| crystal | space group | case | method | remark | density of states within about 0.2 eV of the Fermi level [states/eV per atom] |
|---|---|---|---|---|---|
| HfSnS2Te2 | P3m1 | - | PBE+D3(BJ) | - | 0.276 |
| TaNbN2 | P-6m2 | uniaxial strain ε = -1% along [0001] | WC | doubtful | 0.077 |
| TiSiP2I2 | Pm | at a pressure of 0.5 GPa | r2SCAN+D3(BJ) | - | 0.245 |
| GeSn2C2 | Imm2 | at a pressure of 1.5 GPa | r2SCAN+rVV10 | doubtful: the average over energy may be far from the value at the Fermi level itself, and can even change the other way | 0.286 |